Cu11V6O26 (space group P-1, no. 2) / r2SCAN+U / lowest optical phonon frequency: 54 cm-1
Y2Zn3 (space group Cmcm, no. 63) / r²SCAN / vF (rms): 4.36 10⁵ m/s / plasma frequency for light polarized along a: 4.91 eV / Drude plasma frequency for E ∥ b: 2.66 eV / Drude plasma frequency for E ∥ c: 3.88 eV
ordered Hf0.75Zr0.25N (space group P63/mmc, no. 194) / r²SCAN / ρ: 12.08 g/cm³ / E_coh per atom: 7.41 eV atom⁻¹ / density of states at the Fermi energy: 0.21 per eV per atom
greenockite (CdS) / a calculation of effective masses (r2SCAN on HSE06's structure, without spin-orbit coupling) / energy of the lowest opposite-spin conduction state above the conduction band minimum: 0.00 eV / energy separation to the next conduction band at the CBM: 1.59 eV / minimum splitting between the top two valence bands near the VBM: 0.00 eV / hole effective mass in the lightest direction: 1.18 m0 / maximum eigenvalue of the hole effective-mass tensor: 1.45 m0 / energy separation between the VBM and the opposite-spin valence band edge: 0.00 eV; vs lab value: hole mass = 0.8 m_e (density-of-states)
SrPo (space group Fm-3m) / HSE06 / calculated minimum direct energy gap: 2.34 eV / calculated Eg^SOC: 1.42 eV / ρ: 6.13 g/cm³ / energy relative to the most stable decomposition products: -354 meV/atom; vs lab value: density = 6.3 g/cm³ (halite type)
chalcopyrite AgGaSe2 (space group I-42d, no. 122) / DD-RSH-CAM with spin-orbit coupling / offset of the lowest direct gap above the band gap calculated with DD-RSH-CAM: 0.00 eV
AgHg2AlTe4 (space group I-42m, no. 121) / r2SCAN+rVV10 / κL along a at 300 K (BTE, r2SCAN): 0.59 W m-1 K-1 / lattice thermal cond. κ_latt ∥ b (T = 300 K, r2SCAN, Boltzmann eq.): 0.59 W m-1 K-1 / κph ∥ c (300 K, BTE, r2SCAN): 0.44 W m-1 K-1 / Λ50 at 300 K (phonon BTE, r2SCAN): 14.2 nm / isotopically pure average lattice thermal conductivity at 300 K (r2SCAN, BTE): 0.54 W m-1 K-1 / four-phonon contribution to the total scattering rate of heat-carrying phonons at 300 K (BTE, r2SCAN): 41.4 %
Ba2Au3Zn (space group Imm2) / r2SCAN+rVV10 / atomic volume: 27.5 Å^3/atom
RbAg3Te2 (space group C2/m) / r2SCAN+rVV10 / formation energy from the elements: -0.45 eV atom⁻¹
chalcopyrite AgGaTe2 / r²SCAN / κL along a at 300 K (BTE, r2SCAN): 1.69 W m-1 K-1 / lattice thermal cond. κ_latt ∥ b (T = 300 K, r2SCAN, Boltzmann eq.): 1.69 W m-1 K-1 / κph ∥ c (300 K, BTE, r2SCAN): 1.73 W m-1 K-1 / Λ50 at 300 K (phonon BTE, r2SCAN): 70.9 nm / isotopically pure average lattice thermal conductivity at 300 K (r2SCAN, BTE): 1.71 W m-1 K-1 / four-phonon contribution to the total scattering rate of heat-carrying phonons at 300 K (BTE, r2SCAN): 24.0 %; vs lab value: thermal conductivity = 1 W/(m K) (chalcopyrite, 300 K)
Mn2Pt5Zn (space group Pbam, no. 55) / r²SCAN / net magnetic moment μ: 1.11 μB per atom
hexagonal ZnTiO3 / r²SCAN / κL along a at 300 K (BTE, r2SCAN): 6.54 W m-1 K-1 / lattice thermal cond. κ_latt ∥ b (T = 300 K, r2SCAN, Boltzmann eq.): 6.54 W m-1 K-1 / κph ∥ c (300 K, BTE, r2SCAN): 5.35 W m-1 K-1 / Λ50 at 300 K (phonon BTE, r2SCAN): 35.1 nm / isotopically pure average lattice thermal conductivity at 300 K (r2SCAN, BTE): 6.20 W m-1 K-1 / four-phonon contribution to the total scattering rate of heat-carrying phonons at 300 K (BTE, r2SCAN): 12.3 %
ScTe3 (space group P21/m, no. 11) / r2SCAN+rVV10 / atomic volume: 29.9 Å^3/atom
CuCd2GaS4 (space group Cm) / r²SCAN / formation energy from the elements: -0.69 eV atom⁻¹
GaO (space group Imm2, no. 44) / r2SCANh / calculated band gap Eg: 2.82 eV
scheelite LuVO4 / r²SCAN / ρ: 7.09 g/cm³ / energy relative to the most stable decomposition products: 21 meV/atom / E_coh per atom: 6.62 eV atom⁻¹; vs lab value: LuVO4 (zircon type, I41/amd): density = 6.23 g/cm³
ZnMn2Te4 (space group Fd-3m, no. 227) / r2SCAN+DMFT at 600 K with no U on the anions and a fixed double counting / DMFT-calculated visible light transmission (VLT) through a 10 nm metal layer: 40 % / Eg from paramagnetic DMFT optics: 0.0 eV / optical spectral weight ratio SW_DMFT/SW_band (0.5 eV cutoff): 100 % / absorption coefficient at a wavelength of 5000 nm from dynamical mean-field theory: 20.0 per μm / reflectivity at 5000 nm (DMFT): 78 % / α_sol (flat surface, DMFT): 56.4 %
MgInGaO4 (space group R3m, no. 160) / r²SCAN / formation energy from the elements: -2.25 eV atom⁻¹
orthorhombic CaBi2Ta2O9 / G0W0 with spin-orbit coupling / calculated band gap Eg: 4.64 eV
SrMgCr(PO4)2 (space group P-1, no. 2) / r²SCAN / formation energy from the elements: -2.74 eV atom⁻¹
CeHf3O8 (space group P1, no. 1) / r²SCAN / ρ: 9.43 g/cm³ / energy relative to the most stable decomposition products: 56 meV/atom / E_coh per atom: 7.54 eV atom⁻¹
Ca4Nb2O9 (space group P21/c) / r2SCAN with the gap of HSE06, with independent particles / largest principal static electronic refractive index n(0): 2.04 / single-oscillator energy E0: 8.8 eV
Li2GeTe3 (space group Cmc21), (112) surface / r2SCAN+rVV10 / γ_surf: 0.37 J/m²
CdSn2As2 (space group R-3m, no. 166) / the bands' velocities (r2SCAN, with PBEsol's spin-orbit correction) / plasma energy ħω_p calculated with r2SCAN, including any SOC shift: 4.93 eV